Simulation summary

CaMg3 (space group P63/mmc), (0001) surface, 10.6 Å film / hybrid DFT (HSE06) / WF 3.6 eV